r²SCAN run on hexagonal Mg2AuAl (space group P63/mmc) finished: average QTAIM atomic volume of Mg = 6.7 Å3, average QTAIM atomic volume of Au = 47.1 Å3, average QTAIM atomic volume of Al = 13.7 Å3
r²SCAN run on tetragonal SrMgAuSi2 (space group I-4m2) finished: enthalpy of formation = -0.5 eV/atom